Computed values

When ThB6 (Pm-3m) is measured, the band gap is 0 eV (CaB6 type, a metal, no gap). DFT-PBEsol predicts that the thorium boride ThB₆ in No. 221 has a calculated band gap of 0.0 eV.
LAK predicts that Hf3SnS3Se5 in P3m1 has a hole effective mass (harmonic mean over directions) of 0.758 m0.
DFT-PBE gives Al2 B3 N5 in No. 160 a calculated band gap of 2.7 eV.
DFT-PBE gives YZrPt4 in F-43m a DOS within ~0.2 eV of E_F of 0.607 states/eV per atom.
vdW-DF-cx predicts that TiTaVSi6 in P2 (+3% uniaxial strain along [010], other dimensions held) has a DOS within ~0.2 eV of E_F of 0.322 states/eV per atom.
GFN1-xTB (tight binding) predicts that the magnesium silver chloride MgAg₆Cl₈ in No. 225 ((110) in-plane biaxial strain of -0.8%) has a mean atomic volume of 22 Å3/atom.
DFT (LDA) gives the hafnium molybdenum nitride HfMoN₂ in No. 164 ((0001) in-plane biaxial strain of +3%) (remark: doubtful) a DOS within ~0.2 eV of E_F of 0.380 states/eV per atom and an average electron speed at the Fermi level of 3.239 10⁵ m/s.
MACE-MPA-0 (machine-learned potential) predicts that IrCoNiSi6 in I4mm has a mean atomic volume of 14 Å3/atom.